Computed values

| Formula | Space group | System | Method | Remark | Result |
|---|---|---|---|---|---|
| Ag3I2ClBr6 | C2/m | - | PET-OMAD-S (machine-learned potential) | - | bulk modulus 20 GPa |
| Co3CuAl2(11-20) | P3m1 | 3.9 Å thick | DFT (PBEsol) | - | average nearest-neighbor distance ⟨dNN⟩ 2.367 Å; extent of the slab's atomic coordinates along the surface normal 2.921 Å; minimum atomic pair distance r_min 2.186 Å |
| Au4GeBi2 | P21/m | (110) surface, 9.0 Å film | HSE06 hybrid DFT | - | D(E) averaged from about 0.2 eV below to about 0.2 eV above EF 0.253 states/eV per atom |
| CaY4Pt5 | - | film, in (101) orientation,, thickness ≈ 10 Å, indexed as {510} in the underlying cubic cell | N12 | - | D(E) averaged from about 0.2 eV below to about 0.2 eV above EF 0.569 states/eV per atom |
| Fe8Co2Ni5Pt | C2/m | distant pair | MACE-MPA-0 (machine-learned potential) | doubtful: the cell, or its vacuum, may be too small for this result | E(pair) − E(isolated defects) -0.048 eV |
| ZrTaV2Ge2 | P4mm | neutral Ta antisite on the vanadium site, 24-atom simulation cell | r²SCAN+SOC | - | D(E) averaged from about 0.4 eV below to about 0.4 eV above EF 0.427 states/eV per atom |
| Ca2Mg4Zn | - | film, in (0001) orientation,, ~15 Å thick, indexed on the ordered crystal's axes | HSE06 hybrid DFT | - | D(E) averaged from about 0.2 eV below to about 0.2 eV above EF 0.569 states/eV per atom |
| Ta3W2Mo | P2/m | (100) surface, 11.2 Å film | DFT (PBEsol) | - | workfunction 3.94 eV |